Calculated properties

| compound | symmetry | experiment | theory | remark | formation energy per atom [eV/atom] |
|---|---|---|---|---|---|
| trigonal HgMgSe2 | P3m1, #156 | - | PET-OMat-S (machine-learned potential) | - | -0.71 |
| trigonal YGaAl2N4 | P3m1, #156 | - | PET-OMat-S (machine-learned potential) | - | -1.09 |
| vacancy-ordered double perovskite Rb2SnCl6 | Fm-3m | formation enthalpy -1529 kJ/mol (single crystal, 298 K) | BLYP | - | -1.63 |
| Ru4GeSi3 | R3 | - | r2SCAN | - | -0.55 |
| NbReB | Fmmm | - | PBE | - | -0.38 |
| monoclinic Sc3InN4 | C2/m, #12 | - | PBEsol | - | -1.48 |
| defect chalcopyrite HgGa2S4 | I-4 | - | SCAN | doubtful: it includes the strain energy of another functional's geometry | -0.64 |
| orthorhombic Fe2CoPt2Ni3 | Pmm2, #25 | - | PBE | doubtful: it includes the strain energy of another functional's geometry | -0.13 |
| Hf2V3N5 | R-3m | - | MACE-MPA-0 (machine-learned potential) | - | -1.34 |
| orthorhombic RuIr2NbO8 | Cmm2, #35 | - | LAK | doubtful: it includes the strain energy of another functional's geometry | -1.65 |
| Ga6Al2PAs7 | P3m1 | - | PBEsol | - | -0.34 |
| Y2ScGaN4 | R3m | - | PBEsol | - | -1.43 |
| Pb2HfSnO6 | Pmm2 | - | SevenNet-0 (machine-learned potential) | - | -2.02 |
| ScZn3B | Pm-3m | - | PBEsol | - | 0.19 |
| tetragonal Cd2ZrTiO4S2 | I4mm, #107 | - | MACE-MPA-0 (machine-learned potential) | - | -1.95 |
| orthorhombic Na2MnSnO4 | Pmn2_1, #31 | - | PBE+U | - | -1.96 |